{"compound": "bare Ir(111)", "system": "O atom (in C5H7CuO2; bonded to C and Cu; one of 2 alike) of the adsorbed product of the step Cu(acac)2 → Cu(acac)* + acac*, coverage 0.98 per nm²", "method": "r2SCAN ΔSCF on r2SCAN+rVV10 geometries", "remark": "not checked against measurements; the product may have lower forms", "XPS chemical shift of O 1s vs. O bonded to 2 H in H₂O(g) (adsorbate-free surface work function added) [eV]": -3.35, "oxygen 1s chemical shift (initial-state part, relative to oxygen bonded to 2 H in H₂O vapour, after adding the work function of the surface without adsorbates) [eV]": 1.15, "final-state (FS) term of the O 1s CLS (ref. O bound to 2 H in H₂O gas, adsorbate-free surface WF added) [eV]": -4.50}